Calculated properties

formula & symmetry & method & resistivity × MFP, worst axis [×10⁻¹⁶ Ω m²] \\
\hline
ordered Ba$_{0.5}$Sr$_{0.5}$AgIn & No. 164 & r²SCAN & 103 \\
La2 Ni3 P4 Zn1 & No. 115 & r²SCAN & 28.4 \\